r2SCAN on r2SCAN+rVV10 geometries gives 2H-MoTe2 (P63/mmc) with Ta on 2% of the Mo sites (2.6×10²⁰ cm⁻³) (bulk layered crystal, periodic array of neutral dopants, at the undoped r2SCAN+rVV10 lattice, no spin-orbit coupling) (remark: the same calculation in HSE06 missed its lab check; the sampled k-points may miss some valleys) a m*$_{opt}$ (holes) of 1.39 m₀ and an unscreened free-carrier plasma energy of 0.508 eV.